Calculations on RuBaSbO6 (P312) with MS-B86bl (remark: doubtful: it includes the strain energy of another functional's geometry) yield a formation energy of -1.6 eV atom⁻¹. Calculations on ordered Sn0.75Si0.25 (Imm2) with DFT-LDA yield an atomic volume of 30 A^3/atom. With r2SCAN meta-GGA, we obtain for AlTi3N2 (P6_3/mmc) a bulk modulus K of 193 GPa. Calculations on TaU2 (I4/mmm) with DFT (PBEsol) (remark: without LO-TO splitting) yield a highest-frequency Γ mode without LO–TO splitting of 140 cm-1. Calculations on SnSc2Sb (Cmcm) with MACE-MPA-0 (machine-learned potential) yield a shear modulus (VRH average) of 37.76 GPa, a Young's modulus (Voigt–Reuss–Hill average) of 95.28 GPa, a polycrystalline Poisson's ratio ν (Hill average) of 0.262, a longitudinal sound speed in the polycrystalline material of 4.588 km s⁻¹, a polycrystalline shear wave velocity of 2.607 km s⁻¹ and an elastic Debye temperature θD of 296.3 K. Calculations on Ba3OS2 (P-3m1) (P-3m1 order with 17% unlike pairs) with SevenNet-l3i5 (machine-learned potential) yield an atomic volume of 29 A^3/atom. Calculations on ordered In0.5Al0.5N (P-3m1) with PET-OMat-S (machine-learned potential) yield an atomic volume of 13 A^3/atom. With EAM (force field), we obtain for CuNiCo4 (P-6) an atomic volume of 11 A^3/atom.